AgCl2F4FrSn in C2
functional: DFT-HSE06
Debye temperature derived from elastic moduli: 128.1 K

La2Ir intermetallic in P-3m1, (10-10) face, slab thickness = 7.3 Å
functional: DFT-r2SCAN
electronic density of states near the Fermi level (within about 0.2 eV): 1.240 states/eV per atom

lanthanum bismuth antimonide (LaBi2Sb2) in Cmcm, (010) face, slab thickness = 13.7 Å
functional: DFT-PBEsol
surface energy σ: 0.33 J/m2

CoCuAl intermetallic in P21/m, (100) face, slab thickness = 3.8 Å
functional: DFT (LDA)
net magnetic moment μ: 0.44 μ_B/atom

La2NiRuO6 in P21/c
functional: DFT-r2SCAN
ΔHf: -2.51 eV atom⁻¹

Ti3Sn intermetallic in Pm-3m, Sc dopant on a Ti site, 8.33% Sc-doped
functional: optPBE-vdW
electronic density of states near the Fermi level (within about 0.4 eV): 1.504 states/eV per atom

Ga2Al intermetallic in P4/mmm, Ge dopant on a Ga site, 1 out of 36
functional: DFT-PBEsol
electronic density of states near the Fermi level (within about 0.4 eV): 0.393 states/eV per atom

Mg5Sc6Al in Cmmm
functional: HISS
electronic density of states near the Fermi level (within about 0.4 eV): 0.660 states/eV per atom

iridium silicide (Ir3Si2) in P-3m1, (11-20) face, slab thickness = 6.0 Å
functional: DFT-HSE06
work function φ: 5.01 eV

terbium gold silicide (TbAu2Si2) in I4/mmm
functional: PET-OMat-S (machine-learned potential)
ΔHf: -0.59 eV atom⁻¹

Fe4IrAl5 intermetallic, (110) thin film, thickness ≈ 8 Å
functional: DFT-r2SCAN
net magnetic moment μ: 0.98 μ_B/atom

CrGeO4 in I41md
functional: PET-OMat-S (machine-learned potential)
C44: 98.87 GPa
isotropic Poisson ratio (VRH): 0.287
speed of sound (longitudinal, polycrystalline): 8.019 km s⁻¹
polycrystalline transverse sound velocity: 4.381 km s⁻¹
Debye temperature derived from elastic moduli: 678.8 K

magnesium vanadium oxide (Mg3V2O8) in Cmce
functional: DFT-HSE06
remark: doubtful: it includes the strain energy of another functional's geometry
ΔHf: -2.69 eV atom⁻¹

niobium telluride (NbTe4) in C2/c, Bi dopant on a Nb site, 1 out of 6
functional: SevenNet-l3i5 (machine-learned potential)
ΔE_sub: 1.91 eV

V2MoCr in Fm-3m, Mn substituting for Mo, 1 in 8
functional: DFT-r2SCAN
ΔE_sub: -0.08 eV

lanthanum indium germanide (La2InGe) in Amm2, (010) face, slab thickness = 9.2 Å
functional: DFT-r2SCAN
electronic density of states near the Fermi level (within about 0.2 eV): 1.036 states/eV per atom

MnCuZn6 intermetallic in P4/mmm, neutral Mn antisite on the Cu site, pure-element reservoirs, 32-atom supercell
functional: DFT-r2SCAN
E_f: 0.00 eV

Sr2Cu intermetallic, (110) thin film, t ≈ 8 Å, outermost Cu atoms replaced with Mg
functional: DFT-PBEsol
electronic density of states near the Fermi level (within about 0.2 eV): 1.223 states/eV per atom

zirconium platinum nickel silicide (Zr2PtNi3Si4) in P-4m2, neutral Zr antisite on the Si site (site 2 of 3), supercell size: 40 atoms
functional: DFT-r2SCAN
average outward movement of the atoms coordinating the defect site: 0.151 Å
largest displacement of a host atom: 0.153 Å

Ge5Si(100) surface in P21/m, H-passivated thin film, t = 13.8 Å
functional: optB88-vdW
remark: doubtful: it includes the strain energy of another functional's geometry
surface energy referenced to the bulk and molecular H2: 0.613 J/m2

NiAs-type STi, vanadium dopant on a Ti site, 1 out of 18
functional: PET-OMAD-S (machine-learned potential)
ΔE_sub: 1.19 eV

palladium nickel fluoride (PdNiF2) in R-3m, (11-20) face, slab thickness = 4.3 Å
functional: DFT-r2SCAN
net magnetic moment μ: 0.50 μ_B/atom

BaIn4Bi2 intermetallic in P42/mnm, (100) face, slab thickness = 9.1 Å
functional: DFT-HSE06
work function φ: 3.87 eV

USb2O6 in C2/m
functional: r²SCAN+rVV10+SOC
theoretical band-gap energy: 1.25 eV